Computed values

One impact of a neutral 25 eV Xe atom on HfO2(-111) (monoclinic, fluorinated, 18.3 F/nm²) (incidence along the surface normal, impact parameter 1.14 Å with respect to F at height 1.0 Å and 1.30 Å with respect to Hf at depth 0.5 Å, surface temperature 0 K, depth counted downward from the top host atom) was studied in r2SCAN molecular dynamics (remark: the total energy wasn't well conserved; one trajectory, not a mean), where its gain in potential energy (at 345.1 fs) equals 9.13 eV.